Task: estimate the r2SCAN result for PtSn₄ (space group Ccce).
Answer: formation energy -0.2 eV/atom

Task: estimate the r2SCAN result for a (112̄0) slab of La₂TiNbO₃N₃ (space group R3).
Answer: surface energy 1.4 J/m2

Q: What does r2SCAN+rVV10 give for a (0001) slab of Pd₃Sn₂Se₂ (space group R3̄m)?
A: The work function is 4.8 eV.

Task: estimate the r2SCAN result for CaNb₆Ga (space group Pmma).
Answer: calculated band gap 0.0 eV

Q: What does r2SCAN give for Mo2TcNi3Si3 (space group Pnma)?
A: The volume is 12 Å³/atom.

Task: estimate the PBEsol result for CoPd₉Tl₂As₂ (space group Cmm2).
Answer: density 11.83 g/cm³, energy above competing phases 65 meV/atom and states at Fermi level 0.40 per eV per atom

Task: estimate the r2SCAN result for KLiO₂ (space group P2₁/m).
Answer: calculated band gap 3.0 eV

Task: estimate the r2SCAN result for K₂ReCl₂F₄ (space group Pnma).
Answer: formation energy -2.3 eV/atom

Task: estimate the the learned potential PET-OMATPES, at its own relaxed structure and not DFT's result for Ni₃AlAs₃ (space group P6₃mc).
Answer: volume in a learned potential, at its own relaxed structure 14.89 Å³ per atom, formation energy in a learned potential, at its own relaxed structures -0.137 eV per atom and energy above rivals in a learned potential, at its own relaxed structures 269 meV per atom

Q: What does r2SCAN give for Zn₂Al₂O₅ (space group P6₃/mmc)?
A: The volume is 11 Å³/atom.

Task: estimate the r2SCAN+rVV10 result for GeW₂S₆ (space group P1̄).
Answer: magnetic moment 0.0 μB/atom

Task: estimate the r2SCAN result for BaMgSn₂Se₆ (space group Pnma) (no spin).
Answer: calculated least direct gap 0.88 eV

Task: estimate the r2SCAN+rVV10 result for ScSiBi₄ (space group C2/m) (no spin).
Answer: density 8.55 g/cm³, cohesive energy 3.40 eV/atom and states at Fermi level 0.391 per eV per atom

Q: What does r2SCAN+rVV10 give for Ta₂Bi₂O (space group P1̄)?
A: The magnetic moment is 0.0 μB/atom.

Task: estimate the r2SCAN+rVV10 result for RbFe₂S₃ (space group Cmcm).
Answer: largest atomic moment 3.06 μB, magnetisation 0.00 T and lead of parallel spins over the best other order -528 meV per magnetic atom

Task: estimate the r2SCAN+U+rVV10 result for Cu2CoSbO5 (space group P-1).
Answer: volume 12 Å³/atom